Simulation summary

gaseous WCl2Br⁺ (triplet, cation of: bromodichlorotungsten) was studied in ωB97X-D3(BJ) (remark: a ground state's spin is unsure), where its zero-point vibrational energy (ZPVE) equals 0.093 eV.

Within r2SCAN meta-GGA, La migration by the interstitial mechanism in beta-Si3N4 (space group P63/m) (path: the lowest for long-range travel along one line, charge +3) (remark: not checked against measurements) is found to have a diffusion energy barrier of 0.27 eV, an activation volume for migration (positive when the barrier increases with pressure) of -0.3 Å3, a rate of change of the diffusion barrier with equibiaxial tensile strain in the (001) plane of -19 meV/% and a change in migration barrier per unit tensile strain, uniaxial stress along [100] of -6 meV/%.

The S(N) defect in cubic BN (charge state +1, free-carrier scattering neglected) was studied in HSE06 (partly with r2SCAN force constants) + T-matrix and Boltzmann transport (remark: the same calculation in r2SCAN missed its lab check on dopants that give free carriers; the defect's scattering is probably a little low), where its lattice thermal conductivity at room temperature for a defect concentration of 1 × 10¹⁷ cm⁻³ equals 904 W m⁻¹ K⁻¹, its phononic thermal conductivity at room temperature with 1 × 10¹⁸ defects per cubic centimeter equals 894 W m⁻¹ K⁻¹, its 300 K lattice thermal conductivity at a defect density of 1E19 cm-3 equals 821 W m⁻¹ K⁻¹, its κ_ph (T = 300 K, N_def = 1 × 10²⁰ cm⁻³) equals 564 W m⁻¹ K⁻¹ and its lattice thermal conductivity (LTC) with 1 × 10^21 defects/cm^3 at room temperature equals 267 W m⁻¹ K⁻¹.

The etch step (*Si)2(*SiF)SiF + HF(g) → (*Si)(*SiF)SiF2 + *SiH (HF breaking the Si-Si back bond; doped with As; As in place of a subsurface Si, two bonds from the site) on F-Si(100) surface (2×1, 1 F on each dimer atom) (A_cell = 1.18 nm²) was studied in r2SCAN+rVV10 (remark: a state is metallic, and so sensitive to the k-mesh), where its zero-point energy term ΔZPE in the reaction barrier from the adsorbed state equals -0.10 eV, its ΔE_ZPE of the transition state vs. separated reactants equals -0.05 eV and its zero-point vibrational energy (ZPVE) correction to the pre-reaction adsorption energy equals 0.05 eV.

Within RPBE//rev-vdW-DF2, BH₃* + F* → BH₂* + HF* on W(110) (remark: not checked against measurements) is found to have an energy change of the surface reaction, each species adsorbed on its own of 1.19 eV.

Within r2SCAN + SOC, LuCoGa₅ (space group #123) (at the r2SCAN equilibrium geometry) is found to have a ρλ along the a axis at constant λ of 14.1 ×10⁻¹⁶ Ω m², a (ρ₀λ)_c, constant mean free path of 26.2 ×10⁻¹⁶ Ω m² and a constant-mean-free-path ρλ (harmonic mean over the three principal axes) of 16.6 ×10⁻¹⁶ Ω m².

Within RPBE, the V(Pd) defect in Pd₂Al₃ (space group #164) (remark: the same calculation in r2SCAN missed its lab check on diffusion in compounds; a lower path may exist) is found to have a migration barrier along c of 2.11 eV and a Q∥c (formation plus migration), stoichiometric crystal at 300 °C of 3.02 eV.

An In atom (bonded to 5 O at 2.11 to 2.20 Å) in a-InGaZnO₄ at a low density of 4.75 g/cm³ (defect-free quenched configuration #3) was studied in r2SCAN meta-GGA (remark: such values missed their lab check, which had only other elements; a learned potential made the glass), where its nuclear quadrupole interaction constant C_Q(¹¹⁵In) equals 290 MHz and its asymmetry η_Q of the quadrupole coupling tensor equals 0.64.

Within r2SCAN meta-GGA, an oxygen vacancy in a stack of (010)-oriented monoclinic HfO₂ between two TiN(001) electrodes (in monoclinic HfO₂, 6.9 Å from the outermost electrode layer at interface 1, site with 4 Hf nearest neighbours, areal density 9.4×10¹³ cm⁻²) (remark: one site in one model) is found to have an equilibrium defect charge state at the electrode's Fermi level of 0.00 e, a Bader electrons gained by the electrode from the defect of -0.01 and a shortest cross-vacancy Hf-Hf distance of 3.29 Å.

the Σ73 (1 1 12)[1-10] symmetric tilt grain boundary in bcc Mo was studied in r2SCAN meta-GGA (remark: may depend on the cell's size), where its distance from the centre of the largest interstitial void to the nearest atomic nucleus equals 2.22 Å.

the conversion of [SiF(OH)₃] to [SiF₂(OH)₂] in water with uptake of HF and release of H₂O was studied in ωB97M-V/C-PCM//B3LYP-D4 with no outer waters (remark: not checked against measurements, and ωB97M-V/SMD's mean absolute error on binding constants is 8.1 log units), where its log10(K_eq) at T = 25 °C equals 4.2.

Within HSE06 ΔSCF on r2SCAN+rVV10 geometries, a Si atom (in Cl3Si; bonded to 3 Cl, and to 2 O of the surface) of the adsorbed product of the step O-H* + SiCl4 → O-SiCl3* + HCl on hydroxyl-covered monoclinic HfO₂(1̄11) with OH densities of 2.3 nm⁻² (terminal) and 2.3 nm⁻² (bridging) (coverage 0.76 × 10¹⁴ cm⁻²) (remark: not checked against measurements; the product may have lower forms) is found to have a Si 2p3/2 binding energy shift relative to Si bonded to 4 Cl in gas-phase SiCl₄ of -2.49 eV.

Within RPBE-D3//r2SCAN+rVV10, C₂H₆ on the unhydroxylated, clean rutile TiO₂(110) slab (molecular adsorption, coverage 0.87 nm⁻²) (remark: depends on the slab's thickness) is found to have an adsorption energy, negative when adsorption is favourable of -0.43 eV.

HfRh₃ (space group #221) (single-crystalline, (001) top surface, in-plane current with I ⟂ [100], specularity parameter p = 0 at all surfaces) was studied in r2SCAN + a Boltzmann size-effect model (remark: not checked against measurements; its bulk resistivity comes from a calculation that missed its lab check), where its 295 K resistivity of a square nanowire, 5 nm × 5 nm cross-section equals 23.8 uOhm cm, its 295 K resistivity of a square nanowire, 10 nm × 10 nm cross-section equals 17.6 uOhm cm and its 295 K resistivity of a square nanowire, 20 nm × 20 nm cross-section equals 14.4 uOhm cm.

1-octanethiol adsorbed on a-SiO₂ (4.1 OH/nm²) (in-plane cell area 2.90 nm²) was studied in transition-state theory on optB88-vdW//r2SCAN+rVV10 (remark: not checked against measurements; one patch of a glass that a learned potential made; the slab has a lower form), where its k_B T² d ln k_des/dT for molecular desorption at 250 °C equals 1.20 eV, its lg(k_des/s⁻¹), molecular desorption, T = 150 °C equals 4.0, its lg(k_des/s⁻¹), molecular desorption, T = 250 °C equals 6.8, its lg(k_des/s⁻¹), molecular desorption, T = 350 °C equals 8.6 and its lg(k_des/s⁻¹), molecular desorption, T = 450 °C equals 10.0.

Within RPBE//rev-vdW-DF2, CH₂CH* + O* → C₂H₂* + OH* on Ru(0001) is found to have an E_act vs. separately adsorbed reactants of 1.37 eV.

Within r2SCAN meta-GGA, Cl substituting for Ni at the Σ5 (210)[001] symmetric tilt grain boundary in CsCl-type NiAl (substituting on the most compressed Ni site, one solute atom per 0.73 nm²) (remark: not checked against measurements) is found to have a solute segregation energy, referenced to a substitutional site in bulk NiAl (negative values favour segregation) of -0.97 eV.

An ordered monolayer of the phosphonic acid C8H19O3P (R-PO(OH)2 → RPO3H* + H*, R = octyl, H* on a surface anion) on bare wurtzite ZnO(10-10) was studied in BEEF-vdW on rev-vdW-DF2 geometries (remark: not checked against measurements; a small difference, which magnifies errors; at one density or more, a proton has passed between the heads, so the equation gives their average form), where its ΔE_rxn per additional molecule for a coverage change from 2.98 to 3.98 nm⁻² (exothermic if negative) equals -2.0 eV.

the aqueous cleavage of the Si-Br bond of SiH2(SiH3)-Br (a cluster model of silicon after a halogen's etch) by HF (3 further explicit waters, etchant at 1 mol/L, associative path) was studied in ωB97M-V/C-PCM//B3LYP-D4 (remark: this method missed its lab check; the change with temperature is unreliable; rough, as its top isn't a saddle), where its log₁₀(k_TST/s⁻¹) per bond (80 °C, [etchant] = 1 M) equals 6.6.

gaseous RuS2 (name: ruthenium disulfide) was studied in ωB97X-D3(BJ) (remark: a ground state's spin is unsure), where its zero-point vibrational energy (ZPVE) equals 0.081 eV.

Within rev-vdW-DF2, the transfer of SiCl₃ from adsorbed cyclo[CH(SiCl₃)CHCHCHCH] to the Si-terminated TiSi(210) surface (axes b < c < a) to leave adsorbed cyclopentadienyl is found to have a d_TS(Si-C), breaking bond of 2.29 Å, an imaginary frequency of the transition state (magnitude, rigid slab) of 188 cm⁻¹, a net atomic Bader charges summed over the adsorbate in the transition state of -1.11 e and a ZPE difference between transition state and initial state of -0.05 eV.

Within r2SCAN-D4//ωB97X-D3(BJ), the gas-phase dissociation Si(CH2tBu)F3 → Si(CH2tBu)F2 + F (remark: not checked against measurements) is found to have a 0 K bond dissociation energy of 6.86 eV.

the He + Ru system (two neutral atoms in free space) (pair energy minus the sum of the isolated-atom energies, lowest state found) was studied in scalar-relativistic CCSD(T) (remark: not checked against measurements; less sure, as one determinant describes the pair poorly), where its interaction potential at an internuclear distance of 0.2 Å equals 1766.3 eV.

Within RPBE, the Mg(Cu) defect in fcc Cu (remark: the same calculation in PBEsol missed its lab check) is found to have an Ω_rel of 6.0 Å3, a strain derivative of the formation energy under tensile biaxial strain in the (111) plane of -61 meV/% and a dE_f/dε (uniaxial stress ∥ [100], tensile ε > 0) of -9 meV/%.

the reaction SiCl2* → SiCl* + Cl* on Si-terminated tetragonal MoSi2(112) was studied in harmonic transition-state theory on RPBE//rev-vdW-DF2, where its log10 of the forward rate constant in s⁻¹ at 200 °C equals 9.2, its log10 of the forward rate constant in s⁻¹ at 300 °C equals 9.7, its log10 of the forward rate constant in s⁻¹ at 400 °C equals 10.2 and its log10 of the reaction probability per incident gas molecule at 300 °C equals 0.0.

a regular Si-N bond near the interface of nitrided SiO2 on Si(001) (1.5 Å into the amorphous SiO2 from interface 1, total charge 0, reaction: Si-N + H2 → Si-H + H-N) was studied in HISS (remark: one path at one site in one model; may include a change elsewhere in the stack; not checked against measurements), where its activation energy for the reverse reaction, E_a,r equals 2.15 eV.

The reaction O-H* + HfCp(NMe2)3 → O-Hf(C5H5)(NMe2)2* + HNMe2 (HfCp(NMe2)3 = (cyclopentadienyl)tris(dimethylamido)hafnium) on a-WO₃ surface (4.1 OH nm⁻²) representing the native oxide of tungsten (in-plane cell area 1.46 nm², pressure of the gas 10 Pa) was studied in transition-state theory on HSE06-D3(BJ)//r2SCAN+rVV10 (remark: not checked against measurements; an upper limit; one patch of a glass that a learned potential made), where its Arrhenius desorption energy E_des of the gaseous product, T = 250 °C equals 0.65 eV and its log10 k_des (k_des in s⁻¹) for the gaseous product at 250 °C equals 12.3.

The (Hᵢ–V(Al)) defect complex in alpha-Al₂O₃ (charge -1, spin 1/2, about C1 symmetry, nucleus: Al with 6 O at 1.85 to 1.97 Å, 3.99 Å from the atom with the most spin) was studied in DD-PBE0 on HSE06 geometries (remark: the isotropic part lacks core polarization), where its isotropic hyperfine parameter a for ²⁷Al equals 4.72 MHz and its ²⁷Al anisotropic hyperfine constant b (A∥ = a + 2b) equals 1.78 MHz.

Within B3LYP-D4/C-PCM, the second transition state in the aqueous cleavage of the Si-O bond of Si(OH)-O at a corner of the cube Si8O12, whose other corners bear H (a cluster model of SiO2) by H3PO4 (3 further explicit waters, etchant at 1 mol/L, associative path; at this point: Si-O breaks and 2 H transfers) is found to have a length of the Si–O bond to the leaving group of 1.965 Å and an imaginary frequency (absolute value) of 672 cm⁻¹.

the Rb + Pb system (two neutral atoms in free space) (lowest electronic state found, unrestricted calculation) was studied in scalar-relativistic CCSD(T) (remark: unlike r2SCAN's), where its net number of unpaired electrons at 0.6 Å equals 3.

Within rev-vdW-DF2, Cp adsorbed on Si-terminated IrSi(011) (axes b < a < c) is found to have a total net Bader charge summed over the adsorbate atoms of -1.14 e, a ΔΦ upon adsorption (1 adsorbate per 1.57 nm²) of -0.25 eV and a highest unscaled harmonic adsorbate frequency ω_max of 3109 cm⁻¹.

Within LAK on r2SCAN geometries, an O atom (bonded to 1 In, 1 Ga and 1 Zn at 1.85 to 2.13 Å) in amorphous In-Ga-Zn-O (In:Ga:Zn = 1:2:1) (defect-free quenched configuration #2) (remark: such values missed their lab check; a learned potential made the glass) is found to have a ¹⁷O NMR quadrupolar coupling parameter C_Q of 4.09 MHz.